DFT results

According to DFT (r2SCAN), orthorhombic Pb3Sn2Si3 (Amm2, No. 38) ((001) biaxial strain, ε = -1.5%) (remark: doubtful: the k-mesh, or the interpolation on it, may be too coarse) has a density of states within about 0.2 eV of the Fermi level of 0.114 states/eV per atom.
According to r²SCAN+rVV10, PbSnO2 (Pmmn) has a volume of 20.8 Å³/atom.